Cadmium at the gallium position neighboring nitrogen at the phosphorus position in zinc-blende GaP (charge -1, atom: Ga with 1 N at 1.99 Å and 3 P at 2.39 to 2.42 Å, 2.0 Å from the defect) was studied in DFT-r2SCAN, where its Bader charge of Ga (ground state) equals 0.99 e and its change in the Bader charge of Ga (from the perfect crystal) equals 0.19 e. Within LAK on r²SCAN geometries, an O atom (bonded to 3 Ga; 3.12 Å from the defect) at an O vacancy (charge 0; the missing O was bonded to 3 Ga and 1 Zn; nearest metals Ga at 1.6 Å, Ga at 1.8 Å, Ga at 2.1 Å, Zn at 2.7 Å and Ga at 3.5 Å) in amorphous gallium-zinc oxide (5:1 Ga:Zn) (remark: such values missed their lab check; a learned potential made the glass) is found to have a quadrupole coupling C_Q of ¹⁷O of 5.00 MHz. the reaction AlI3* → AlI2* + I* on Al-terminated θ-CuAl2(001) precovered with 15.7 Al per nm² (surface cell area 1.46 nm²) was studied in RPBE//rev-vdW-DF2, where its energy of the transition state relative to the gas-phase reactant equals -0.91 eV. initially unpassivated InP(110) with bromine adsorbed to an areal density of 10.9 atoms/nm² (1.47 nm² surface cell) was studied in rev-vdW-DF2//r²SCAN+rVV10 (remark: a rebuilt layer, which a real surface needn't reach; r2SCAN+rVV10 missed its lab check on level shifts), where its shift of the vacuum level from the unmodified surface (against the potential deep in the slab) equals 1.24 eV.